First-principles data

Task: estimate the DFT (PBEsol) result for C interstitial at the asymmetric Σ33 (-2 -13 5)/(-3 -3 2) grain boundary in bcc Mo (misorientation angle 33.6°) (site ranked 64 of 76 from the most stable by a learned potential, 0.72 solute atoms per nm²) (remark: not checked against measurements).
Answer: segregation energy, E_seg = E(segregated) − E(most stable site in bulk Mo) -0.23 eV